Simulation summary

Q: What does DFT (PBEsol) give for the (100) surface of Mg3Si2 in P43212 (5.2 Å film)?
A: The WF is 3.84 eV.

Q: What does hybrid DFT (HSE06) give for AlB2-type scandium diboride in P6/mmm?
A: The N(E) within ~0.4 eV of E_F is 0.219 states/eV per atom.

Q: What does DFT (r2SCAN) give for a neutral Ti vacancy (site 1 of 3) in Ti5Co6Cu in C2/m (24-atom cell, from the pure elements)?
A: The formation energy E_f is 2.58 eV.

Task: estimate the DD-r2SCANH result for Zr3Ca3Te3S2O16 in P1 (small pair separation).
Answer: computed largest E_g near the Fermi energy 3.131 eV and computed HOMO-LUMO gap 3.131 eV

Q: What does MACE-MPA-0 (machine-learned potential) give for a (1 0 0)-oriented surface of FeBaSi3 in I4mm (d_slab = 6.4 Å)?
A: The surface energy is 0.86 J m-2.

Q: What does HISS give for a (10-10)-oriented surface of ThBaSb2 in R-3m (d_slab = 9.3 Å) (remark: doubtful: the cells may differ in a second way, such as a distortion that only some of them made, so their differences needn't come from the stated change)?
A: The WF is 3.26 eV.

Q: What does DFT (PBEsol) give for a (0 1 0)-oriented surface of LaAcS4 in Cm (d_slab = 12.9 Å)?
A: The computed E_g (direct) is 1.842 eV.

Q: What does DFT-LDA give for a neutral Al-on-Pt antisite (site 2 of 3) in Sr2Pt4CuAl3 in P-4m2 (30-atom cell, from the pure elements) (remark: doubtful: it includes the strain energy of another functional's geometry)?
A: The formation energy E_f is 1.49 eV.

Q: What does DFT (PBEsol) give for a (1 1 0)-oriented surface of ZnPt3V2 in P4/mmm (d_slab = 3.8 Å)?
A: The surface energy is 2.47 J m-2.

Task: estimate the DFT (PBEsol) result for a (100)-oriented film of Co5Cr (~7 Å slab cut parallel to {110} of the cubic parent structure, with Rh occupying the outermost Co sites) (remark: doubtful).
Answer: N(E) within ~0.2 eV of E_F 1.394 states/eV per atom, spin polarization around the Fermi energy -29.79 % and largest on-site spin moment 1.430 μ_B

Q: What does hybrid DFT (HSE06) give for a neutral selenium vacancy (next to 3 Ba and 3 La) in La2BaSe3 in P-3m1 (periodic cell with 24 atoms)?
A: The N(E) within ~0.4 eV of E_F is 0.386 states/eV per atom.

Q: What does HSE06+D3(BJ) give for a sheet of NbNiTe5 in Cmcm (1 layer)?
A: The computed E_gap is 0.00 eV.